Computed values

crystal, symmetry, case, theory, remark, E_vac − E_CBM [eV], measured
HfZrS3Se, "C2/m, No. 12", "sheet, 2L", r2SCAN+rVV10, -, 5.2, -
Rb2LiCrI6, P-3m1, "(10-10) surface, 6.8 Å film", DFT-HSE06, -, 3.8, -
Rb2PdCl3I, "Amm2, No. 38", "(110)-oriented surface, slab thickness = 4.1 Å", DFT-HSE06, -, 3.2, -
InP, P42/mnm, "(100) surface, 17.9 Å film", vdW-DF-cx, -, 4.4, "InP (F-43m): electron affinity 4.3 eV ((100) face, cleaned and annealed surface, UV photoemission)"
K2NiO2, "I4/mmm, No. 139", "(110)-oriented surface, slab thickness = 5.5 Å", DFT-PBEsol, -, 2.9, -
HgZn2Te3, "I-4m2, No. 119", "(100)-oriented surface, slab thickness = 4.4 Å", HSE12, -, 3.1, -
calcium zirconate, -, "(010) film, thickness ≈ 10 Å, indices referred to the ordered cell, Mg substituted for the outermost Ca", mBEEF, -, 2.4, -
UPb2TeO8, "P21/c, No. 14", "(001)-oriented surface, slab thickness = 7.9 Å", DFT-HSE06, -, 3.0, -
aluminum telluride, "Cc, No. 9", "(010)-oriented surface, slab thickness = 19.0 Å", DFT-HSE06, -, 3.8, -
In2Ga2AlN5, C2, "(100) surface, 7.4 Å film", DFT-PBEsol, -, 3.9, -
K2Pd3Te4, "Fmmm, No. 69", "(001)-oriented surface, slab thickness = 6.7 Å", DFT-r2SCAN, -, 2.9, -
HfSn2Se6, P-31m, "sheet, 1 layer", MS2, -, 5.6, -
Cs2TeCl4I2, "I4/mmm, No. 139", "(101)-oriented surface, slab thickness = 12.5 Å", r2SCAN+D3(BJ)-ATM, -, 3.8, -
Cr2Ag2SbS6, C2/m, "(010) surface, 10.7 Å film", DFT (LDA), -, 4.8, -
Ga4AlAs5, "Imm2, No. 44", "(100)-oriented surface, slab thickness = 6.0 Å", optB88-vdW, -, 4.8, -
Ba3Se2Po, P-3m1, "(11-20) surface, 9.5 Å film", DFT-r2SCAN, -, 2.0, -
MgV2O2F8, -, sheet, DFT-HSE06, -, 5.8, -
LuTeH, "P-6m2, No. 187", "(11-20)-oriented surface, slab thickness = 3.9 Å", DFT-PBEsol, -, 4.8, -
Al5P2As3, "C2, No. 5", "(100)-oriented surface, slab thickness = 4.4 Å", DFT-r2SCAN, -, 4.7, -
ZnVO3, "Pnma, No. 62", "(001)-oriented surface, slab thickness = 5.0 Å", DFT-HSE06, -, 3.9, -
La2WN4, "Fddd, No. 70", "(010)-oriented surface, slab thickness = 10.6 Å", DFT-PBEsol, -, 2.9, -
In5PAsSb3, "Imm2, No. 44", "(010)-oriented surface, slab thickness = 6.7 Å", optPBE-vdW, -, 4.6, -
In2GaTeSe2, -, sheet, N12, doubtful, 3.8, -
RbCeSe2, R-3m, "(11-20) surface, 4.3 Å film", r2SCAN+SOC, -, 2.6, -